According to DFT-r2SCAN, the Mg-Zr-Cu compound MgZrCu$_4$ (F-43m) has a volume of 14 Å³/atom.